N grain boundary diffusion along the Σ9 (114)[1-10] symmetric tilt boundary in fcc Rh by DFT (r2SCAN) (remark: this method missed its lab check) -> Q = E_f + Em along [1-10] (E_f = 0 if no defect must form) 1.08 eV, Q = E_f + Em along [22-1] (E_f = 0 if no defect must form) 1.98 eV, minimum activation energy over directions, referenced to bulk diffusion -0.16 eV, activation energy in the easiest direction minus the bulk value, plus the segregation energy -1.40 eV